DFT results

compound, symmetry, method, theoretical smallest direct gap [eV]
AcP, Fm-3m, HSE06, 0.75
Sc₃InTe₆, #146, HSE06, 1.41